First-principles data

compound & symmetry & system & method & result \\
\hline
La$_{24}$Ti$_{11}$GeO$_{60}$ & Pm & - & r²SCAN & ρ$_{calc}$ 5.47 g/cm^3; signed distance to the hull of all other phases (positive above) 3 meV/atom; cohesive energy of the solid 6.96 eV per atom \\
IrN$_2$(100) slab & P2$_1$/c & - & r²SCAN & work function 4.87 eV \\
In$_4$As$_3$P & Pmm2 & lithium substitutional on indium & the study of a defect in DD-RSH-CAM (with r2SCAN+rVV10's lattice and size correction) & donor ionisation energy E$_C$ − E$_D$ calculated with DD-RSH-CAM 0.64 eV; DD-RSH-CAM acceptor transition level of the defect relative to the valence band maximum 0.06 eV \\
Be$_2$Sn$_2$As$_3$P & C2 & - & r²SCAN & ρ$_{calc}$ 4.91 g/cm^3; signed distance to the hull of all other phases (positive above) 3 meV/atom; cohesive energy of the solid 3.52 eV per atom \\
Cd$_5$SeS$_4$ & Cmc2$_1$ & - & DD-RSH-CAM with spin-orbit coupling & calculated band gap 2.59 eV \\
Y$_2$IrO$_6$ & P321 & - & r²SCAN & shear modulus of elasticity 42 GPa; Young's modulus 114 GPa \\
Ga4Sb3As & P-43m & - & r2SCAN+rVV10 & equilibrium crystal shape (ECS) elongation 1; flatness of the Wulff polyhedron 1; weighted surface energy of the Wulff shape 0.71 J/m2; formation energy ΔE$_f$ for a 5 nm crystallite -0.088 eV per atom; sphericity (Wulff construction) 0.938 \\
Zr$_{48}$CoSi$_{15}$ & P1 & - & r²SCAN & volume per atom 20.6 A^3/atom \\